DFT results

Q: What does RPBE give for the (001) face of Cd2SnAs4 (Pnma, #62) (remark: on (001), C next to Cd, O to As)?
A: The RPBE energy barrier for dissociative chemisorption of CO2(g) is 2.218 eV and the CO2 dissociation TS energy (RPBE) is 2.22 eV.

Q: What does RPBE give for the (041) surface of Rh5Si3 (Pbam) (remark: on (041), C nearest to Rh, O to Si)?
A: The RPBE energy barrier for dissociative chemisorption of CO2(g) is 0.642 eV.